formula  space group  expt.  theory  theoretical electronic band gap [eV]
NaAlTe2  I-42d  -  r²SCAN+rVV10  2.8
Na4O(SO4)  I-4  -  G0W0 with spin-orbit coupling  4.3
PaAl4  Cmmm  -  r2SCAN meta-GGA  0.0
BN  Fmm2  BN (hexagonal, P63/mmc): band gap 6.4 eV (approximate)  HSE06 hybrid DFT  4.7